## rutile GeO2, pair made of a gallium atom occupying a germanium lattice site and a silicon atom occupying a germanium lattice site, in its lowest form at each charge
HSE06 results
remark: the supercell may bias an open shell's anisotropy; a charge isn't stable at this strain; not checked against measurements
change in formation energy at -2% biaxial strain in the (001) plane (charge +1, Fermi level at the valence band top): 24 meV